1. the product complex of the gas-phase reaction Hf(N(CH3)2)3Cp + HOSiH2OSiH2OH → Hf(OSiH2OSiH2OH)(N(CH3)2)3 + CpH, singlet; second reactant: a molecular model of a pair of neighbouring silanols; surface modeled: silica: ωB97X-D3(BJ) entropy at 298 K and 1 bar relative to the separated reactants -199.5 J/(mol K), Hf-O distance (additional bond between the two reactants) 2.41 Å, Hf-O Mayer bond order (additional bond between the two reactants) 0.27, total Hirshfeld charge on the first reactant's atoms 0.18 e
2. reactant complex of the gas-phase reaction CH3C(O)OH + Si(OH)(OSiH3)3 → H2O + Si(OSiH3)3(OC(O)(CH3)), singlet; second reactant: a molecular model of a lone silanol; surface modeled: silica: ωB97X-D3(BJ) entropy at 298 K and 1 bar relative to the separated reactants -178.5 J/(mol K), total Hirshfeld charge on the first reactant's atoms 0.05 e
3. the reactant complex of the gas-phase protolysis TiF4 + CH3CH(CH3)OH → Ti(CH3CH(CH3)O)F3 + HF, singlet: ωB97X-D3(BJ) entropy at 298 K and 1 bar relative to the separated reactants -151.7 J/(mol K), total Hirshfeld charge on the first reactant's atoms -0.25 e
4. pre-reactive complex for the protonolysis reaction ScCl3 + CH3OH → Sc(CH3O)Cl2 + HCl in the gas phase, singlet: ωB97X-D3(BJ) entropy at 298 K and 1 bar relative to the separated reactants -134.5 J/(mol K), total Hirshfeld charge on the first reactant's atoms -0.32 e
5. product complex for the gas-phase ligand-exchange reaction TaCl5 + AlH3 → TaHCl4 + AlH2Cl, singlet: ωB97X-D3(BJ) entropy at 298 K and 1 bar relative to the separated reactants -133.4 J/(mol K), Ta-Al distance (additional bond between the two reactants) 2.96 Å, Ta-Al Mayer bond order (additional bond between the two reactants) 0.26, Ta-H distance (additional bond between the two reactants) 1.88 Å, Ta-H Mayer bond order (additional bond between the two reactants) 0.51, Cl-Al distance (additional bond between the two reactants) 2.25 Å
6. an intermediate of the gas-phase ligand exchange TaBr5 + AlH(CH3)2 → TaHBr4 + Al(CH3)2Br, singlet, with both the old and the new bonds: ωB97X-D3(BJ) entropy at 298 K and 1 bar relative to the separated reactants -173.5 J/(mol K), Ta-Al distance (additional bond between the two reactants) 3.14 Å, Ta-Al Mayer bond order (additional bond between the two reactants) 0.16, total Hirshfeld charge on the first reactant's atoms 0.05 e
7. pre-reactive complex for HF + cyclo-(NHSiH2NHSiH2) → NH2SiH2NHSiH2F (gas phase), singlet; second reactant: a molecular model of a silazane ring of two Si; surface modeled: silicon nitride: ωB97X-D3(BJ) (remark: a structure keeps a stray imaginary mode) entropy at 298 K and 1 bar relative to the separated reactants -121.5 J/(mol K)
8. product complex of the gas-phase protolysis Al(N(CH3)2)3 + HCOOH → Al(N(CH3)2)2(HCOO) + HN(CH3)2, singlet: ωB97X-D3(BJ) entropy at 298 K and 1 bar relative to the separated reactants -162.7 J/(mol K), total Hirshfeld charge on the first reactant's atoms 0.19 e